Calculated properties

r2SCAN predicts that cubic Al₆Mg₄O₁₂Te in I-43m has a computed band gap of 3.9 eV.
the study of a defect in DD-RSH-CAM (with r2SCAN's lattice and size correction) predicts that P on S's site in Ca3PbS4 in I-43m has a donor ionisation energy EC − ED calculated with DD-RSH-CAM of 3.04 eV, a DD-RSH-CAM acceptor ionisation energy of the defect, measured from the valence band edge of 0.85 eV and a min(ET − EV, EC − ET) for the deepest defect level in DD-RSH-CAM of 0.85 eV.
r2SCAN predicts that trigonal Cl₆MgPb in P-31c has a modulus of rigidity of 6 GPa and an E of 16 GPa.
r2SCAN+rVV10 with independent particles and HSE06's gap, where absorption reaches 1 per μm predicts that diopside (calcium magnesium metasilicate) (gap: HSE06, wavelength: 589, thickness: 500) has an absorption onset (α = 1 μm⁻¹) of 7.20 eV.
HSE06 predicts that monoclinic GeO₄Si in C2/c has a computed minimum vertical gap between the valence and conduction bands of 6.36 eV, a density of 3.68 g/cm^3 and a signed distance to the hull of all other phases (positive above) of 45 meV atom⁻¹.
r2SCAN gives monoclinic Co₅Ni₂Pt₅(100) in P2₁/m a work function of 5.1 eV.
r2SCAN+rVV10 gives stannite Ag₂SnTe₄Zn a volume per atom of 32 Å³ per atom.
r2SCAN+U gives La4V3SiO16 in P1 a ΔEf of -3.2 eV/atom.
r2SCAN gives orthorhombic Ir₄MnRe₃ in Pmm2 an average formation energy E_f for a vacancy set of 2.73 eV.
r2SCAN+rVV10 gives ScGeSe3 in R-3 an incompressibility of 32 GPa.
r2SCAN+rVV10 gives monoclinic Bi₅LaNaTi₃ in C2/m a ΔEf of -0.5 eV/atom.
r2SCAN gives the (112) surface of Rb2PdH4 in P42/mnm a surface formation energy of 0.2 J/m^2.
r2SCAN gives the (10-2) surface of LaCdB5O10 in P21/c an E_vac − E_VBM of 5.6 eV.
r2SCAN gives tetragonal Ge₄O₁₆Pd₃PtRb₈(111) in P-4 a surface formation energy of 0.4 J/m^2.
r2SCAN+rVV10 gives orthorhombic GeOSe₂Sr(102) in P2₁2₁2₁ a surface formation energy of 0.6 J/m^2.
an optimally tuned hybrid (PBE-based) predicts that SOD-zinc oxide has a tuned short-range Fock exchange fraction α of 27.8 % and a spread Ω of the Wannier function used in the optimal tuning of 0.99 Å².
r2SCAN predicts that tetragonal Ir₃Rh₂ in I4/mmm has a volume per atom of 14 Å³ per atom.
r2SCAN+rVV10 gives triclinic Cl₆Nb₂Zr(03-1) in P-1 a surface formation energy of 0.3 J/m^2.
r2SCAN gives rhombohedral Mg₂Si₂TeY₂(01-15) in R-3m (remark: on (01−15), with the saddle 0.07 eV below the gas) a ΔE‡_diss from NH₃(g) (r²SCAN) of 0.00 eV.
HSEsol predicts that rhombohedral BaPbTe₂ in R-3m has a magnetic moment per atom of 0.0 Bohr magnetons per atom.
r2SCAN predicts that beta-silicon nitride has a density of 3.20 g/cm^3, a signed distance to the hull of all other phases (positive above) of -498 meV atom⁻¹ and a cohesive energy of 6.01 eV/atom. In the lab, it shows a density of 3.187 g/cm³ (β, calculated from lattice constants). In the lab, Si3N4 (α, P31c) shows a cohesive energy of 3993.2 kJ/mol.
r2SCAN+rVV10 gives Na2Mo3Te4 in P-1 an incompressibility of 30 GPa.
r2SCAN predicts that trigonal Co₃CuNi₂Te₂ in P3m1 has a volume per atom of 17 Å³ per atom.
r2SCAN+U+rVV10 gives the (110) surface of TiWSiO4(PO4)2 in P-1 (remark: a learned potential puts a cut that couldn't be used 0.15 J/m² lower) an ionization potential (semilocal DFT) of 9.12 eV and a CBM depth below vacuum (semi-local functional) of 6.01 eV.
r2SCAN gives hexagonal CaNi₂Zn₃ in P6/mmm a modulus of rigidity of 48 GPa and an E of 123 GPa.
r2SCAN gives alpha-cristobalite silica(101) a surface formation energy of 0.7 J/m^2. Experiment gives SiO2 (amorphous) a mean surface energy of 0.259 J/m² (296 K, heat of solution).
r2SCAN predicts that triclinic As₁₆Ba₁₅EuSr₈(100) in P1 has a surface formation energy of 0.4 J/m^2.
r2SCAN+rVV10 predicts that Sr4PdO5 in I4/m has a volume per atom of 16 Å³ per atom.
r2SCAN predicts that monoclinic Nb₂O₇Sn₂ in C2 has a ΔEf of -2.3 eV/atom.
r2SCAN+rVV10 gives rhombohedral KLi₂Na₃Sb₂ in R-3m a density of 3.16 g/cm^3, a signed distance to the hull of all other phases (positive above) of 39 meV atom⁻¹ and a cohesive energy of 2.25 eV/atom.
r2SCAN predicts that orthorhombic Al₂FeOs₂Ti in Cmmm has a magnetic moment per atom of 0.0 Bohr magnetons per atom.
r2SCAN+rVV10, without spin-orbit coupling, averaged at 300 K, over all directions predicts that rhombohedral Mn₄S₅Sr in R-3m has an average effective mass of holes of 0.69 mₑ.